[r2SCAN] substitutional Si_(1−x)Mn_x (Fd-3m, x = 3.12%, [Mn] = 1.5×10²¹ cm⁻³), periodic charge-neutral doping, pristine r2SCAN lattice constants, SOC not included (remark: not checked against measurements; its carriers are neither clearly free nor bound): ΔE_C on doping (host-core aligned) = 0.110 eV, CBM spectral weight = 77 %, Mn-projected weight of the conduction-band edge = 19 %, minority-spin CBM minus majority-spin CBM = -0.242 eV
[HSE06 on r2SCAN geometries] InGaZnO4 (R3m) with Ti on 25% of the Zn sites (3.1×10²¹ cm⁻³), crystal with Ga and Zn in separate layers, periodic array of neutral dopants, at the undoped r2SCAN lattice, site symmetry m, no spin-orbit coupling (remark: not checked against measurements; another form is close in energy, and other methods may prefer it): ΔE_C on doping (host-core aligned) = -0.255 eV, CBM spectral weight = 97 %, Ti-projected weight of the conduction-band edge = 1.1 %
[HSE06 on r2SCAN geometries] Si (Fd-3m) with V on 3.12% of the Si sites (1.5×10²¹ cm⁻³), periodic array of neutral dopants, at the undoped r2SCAN lattice, no spin-orbit coupling (remark: not checked against measurements; its carriers are neither clearly free nor bound): ΔE_C on doping (host-core aligned) = 0.088 eV, CBM spectral weight = 67 %, V-projected weight of the conduction-band edge = 16 %
[r2SCAN] W_Zn-doped Zn₂SnO₄ (P₄₁₂₂) at 12.5% site fraction, 3.1×10²¹ W/cm³, neutral dopants periodically arranged on sites of symmetry 2 with 6-fold oxygen coordination, undoped lattice constants from r2SCAN, SOC omitted (remark: not checked against measurements): ΔE_C on doping (host-core aligned) = -0.123 eV, CBM spectral weight = 84 %, W-projected weight of the conduction-band edge = 8.2 %, minority-spin CBM minus majority-spin CBM = 0.140 eV
[HSE06 on r2SCAN geometries] crystalline silicon (Fd-3m) with 7.7×10²⁰ cm⁻³ of vanadium impurities occupying 1.56% of the lattice sites, periodic charge-neutral doping, pristine r2SCAN lattice constants, SOC not included (remark: not checked against measurements; its carriers are neither clearly free nor bound): ΔE_C on doping (host-core aligned) = 0.057 eV, CBM spectral weight = 85 %, V-projected weight of the conduction-band edge = 7.7 %
[TASK on r2SCAN geometries] 3C-SiC crystal (F-43m) with 1.5×10²¹ beryllium atoms per cubic centimeter incorporated on 3.12% of its silicon sites, periodic dopant array, charge state q = 0, cell fixed to the undoped r2SCAN lattice, local symmetry 3m, no SOC (remark: not checked against measurements; another form is close in energy, and other methods may prefer it; its carriers are neither clearly free nor bound): ΔE_C on doping (host-core aligned) = 0.155 eV, CBM spectral weight = 99 %, Be-projected weight of the conduction-band edge = 0.6 %, minority-spin CBM minus majority-spin CBM = 0.006 eV
[LAK on r2SCAN geometries] Cd-doped 4H-SiC (P6₃mc, 1.3×10²¹ cm⁻³, 2.78% of Si sites substituted), neutral dopant in a periodic supercell, hexagonal site with 4 C neighbors, undoped r2SCAN lattice parameters, 3m site symmetry, without SOC (remark: not checked against measurements; another form is close in energy, and other methods may prefer it): ΔE_C on doping (host-core aligned) = 0.125 eV, CBM spectral weight = 95 %, Cd-projected weight of the conduction-band edge = 1.4 %, minority-spin CBM minus majority-spin CBM = 0.019 eV